First-principles data

[harmonic transition-state theory on rev-vdW-DF2] bond cleavage in Mo(NH3)(OH)* yielding MoO(NH3)* and H* on the Mo/N-terminated (001) facet of β-phase Mo2N (remark: this method missed its lab check on barriers): log10 of the forward rate coefficient in s⁻¹ at 200 °C = 4.6, log10 of the forward rate coefficient in s⁻¹ at 300 °C = 6.0, log10 of the forward rate coefficient in s⁻¹ at 400 °C = 7.1, log10 of the site-normalized backward rate constant in s⁻¹ at unit coverages, 300 °C = -1.6
[optB88-vdW//rev-vdW-DF2] reaction Al(iPr-amd)(CH3)2* → Al(iPr-amd)(CH3)* + CH3* on Cu(111), iPr-amd: N,N'-diisopropylacetamidinate (remark: the same calculation in rev-vdW-DF2 missed its lab check): reaction barrier measured from the adsorbed reactant = 0.80 eV, saddle-point energy with respect to the gaseous reactant = -0.37 eV
[ωB97M-V without VV10//ωB97X-D3(BJ)] gaseous POF3, name: phosphoryl fluoride: magnitude of the dipole moment = 1.88 D
[B3LYP-D4/C-PCM] first-formed intermediate in the aqueous reaction of H3PO4 with the In2O3 model cluster In(OH)2(H2O)-OIn(OH)2(H2O) that cleaves the indium–oxygen bond, 3 further explicit waters, etchant at 1 mol/L, a path on which the metal first binds the new group; at this point: with the bond whole and a new group other than water on the metal: length of the In–O bond to the leaving group = 2.160 angstrom
[DD-r²SCAN] Si, point defect Pt_Si, total magnetic moment 0 μB for q = +2 and 1 μB for q = +1 (remark: such barriers missed their lab check, and real ones can be far lower): non-radiative electron-capture barrier by Marcus theory, starting from charge state +2 = 2.06 eV, classical hole capture barrier at charge +1 from the configuration coordinate diagram = 0.01 eV, Marcus barrier height for hole trapping at the defect with charge +1 = 0.01 eV
[ωB97M(2)//PBE0-D3(BJ)] gas-phase reaction SiHCl3 + NH3 → SiCl3(NH2) + H2 (remark: not checked against measurements; the barrier from the reactants' complex may be much higher): one-step activation enthalpy at 298 K relative to the separated reactants = 160.8 kJ mol⁻¹
[a collision-limit estimate on r²SCAN-D4//PBE0-D3(BJ)] gas-phase reaction CHF3 → CHF2 + F (remark: not checked against measurements): upper-limit estimate of log10(k∞ / s⁻¹) at T = 200 °C = -38.5, upper-limit estimate of log10(k∞ / s⁻¹) at T = 300 °C = -28.6, upper-limit estimate of log10(k∞ / s⁻¹) at T = 400 °C = -21.7
[PBEsol ΔSCF on r²SCAN+rVV10 geometries] dried non-crystalline SiO2 with strained, surface-exposed Si and free OH at an areal density of 1.4 nm⁻², surface Si atom (bonded to 3 O, and to O of the adsorbate; 1.2 Å below the adsorbate-free surface's top heavy atom) beside reacted iPrOH (split into C3H7O (on Si) and H (on O)), surface coverage 0.69 nm⁻² (remark: its lab check passed, but had no case like this; one small patch, and a learned potential made the glass; the surface is metastable, as it has a lower form; other products may be lower): BE(Si 2p3/2) relative to E_vac of the surface prior to adsorption (single-line experimental calibration) = 108.69 eV, EB(Si 2p3/2) − EB(substrate Si 2p3/2) = 0.12 eV
[HSE06 on r²SCAN+rVV10 geometries] tetragonal (P42/nmc) ZrO2 with Sc on 6.25% of the cation sites and compensating vacancies on 1.56% of the O sites, clamped to the polar phase's (001) plane at 0% biaxial strain, in its own lowest orientation, one quasi-random Zr30Sc2O63 cell (remark: not checked against measurements): shift of the highest occupied level from its position in the polar Pca2_1 film, using anion alignment = -0.14 eV, conduction-band offset relative to the polar Pca21 film (anion-aligned) = 0.43 eV
[PBE0-D3(BJ)//ωB97X-D3(BJ)] gas-phase dissociative attachment (e + TaF(OH) → OH⁻ + TaF) (remark: not checked against measurements; a ground state's spin is unsure): thermochemical onset at 0 K = 4.02 eV
[ωB97M-V/C-PCM//B3LYP-D4] the aqueous cleavage of the Si-Si bond of SiH-Si across the dimer of a nine-atom cage cut from Si(100) and capped with H (a cluster model of silicon) by water, 3 further explicit waters, in pure water, direct path with no adduct (remark: this method missed its lab check): Gibbs free energy barrier at 25 °C (largest rise from the reactants or any preceding minimum) = 106.7 kJ mol⁻¹, log10 of the per-bond transition state theory rate in s⁻¹ at 25 °C in pure H2O = -5.9
[r²SCAN ΔSCF on r²SCAN+rVV10 geometries] TiN(111), with a full layer of O in the places of the next N, and H on one O in three, surface O atom (bonded to 3 Ti, and to Hf of the adsorbate; 0.1 Å above the adsorbate-free surface's top heavy atom) beside intact adsorbed HfCl4, coverage 1.08 per nm² (remark: its lab check passed, but had no case like this; an idealized termination): oxygen 1s electron binding energy below the Fermi level after calibration against a single experimental peak = 531.43 eV
[optB88-vdW//rev-vdW-DF2] CH2CC on the Si-terminated C49-TiSi2(021) surface (a < c < b) (remark: the same calculation in rev-vdW-DF2 missed its lab check): formation energy relative to CH4(g) and H2(g) = 3.64 eV
[transition-state theory on optB88-vdW//r²SCAN+rVV10] bare W(110), reaction MoCl5 → MoCl4* + Cl* at a full inhibitor layer of butyltrihydroxysilane (bound by Si(nBu)(OH)3 → SiC4H11O3* + ½ H2; 5.4 per nm²), 1.48 nm² cell, gas at 10 Pa (remark: not checked against measurements; each molecule is taken to wait as the bound ion; from a constrained structure, not a true saddle; the adsorbed precursor is ionized, so this holds only at about one per cell; the final products' energy is unknown; the inhibitors move aside, over an unknown barrier; with estimated vibrations): log10 of net reaction events per site per second at 250 °C, disregarding competing reactions = -44.8, log10 of net reaction events per site per second at 400 °C, disregarding competing reactions = -32.7, log10 of net reaction events per site per second at 550 °C, disregarding competing reactions = -26.9
[r²SCAN+rVV10] fluorinated α-Al2O3 (0001) surface with an F coverage of 15.3 nm⁻², reaction Al(Me2amd)* + 2 F* → Al vacancy + AlF2(Me2amd)(g) (Me2amd = N,N'-dimethylacetamidinate) at a top Al atom (originally bonded to 3 O and 3 F), surface unit cell of 1.37 nm² (remark: not checked against measurements): energy to desorb the etch product = 2.19 eV
[ωB97X-D3(BJ)] the transition state of the gas-phase protolysis Ru(EtCp)2 + CH3OH → Ru(CH3O)(EtCp) + EtCpH, singlet path; EtCpH: 1-ethylcyclopentadiene: forming H–C bond length = 1.27 angstrom, Mayer bond order of the incipient H···C bond = 0.62